Simulation summary

MnRhGe (space group P63/mmc, No. 194), (11-24) surface; r²SCAN; surface energy per unit area 1.3 J m⁻²
Mn8InGa (space group I4/mmm), (001) surface; r²SCAN; surface energy per unit area 1.4 J m⁻²
V12Cu3Ga4AlN4 (space group P1, No. 1), (-111) surface; r²SCAN; surface energy per unit area 2.5 J m⁻²
AlNbN2 (space group P63/mmc, No. 194), (10-10) surface; r²SCAN; surface energy per unit area 2.5 J m⁻²